Simulation summary

Q: What does rev-vdW-DF2 on r2SCAN+rVV10 geometries give for isolated Re atom on substrate-free 1T-SnS2 single layer with a cross-layer S vacancy pair on nearest-neighbour top and bottom sites (remark: the same calculation in r2SCAN+rVV10 missed its lab check; the top is a crossing of two electronic states; a second code binds it more weakly)?
A: The ETS (through-sheet penetration, free atom = 0) is -4.81 eV.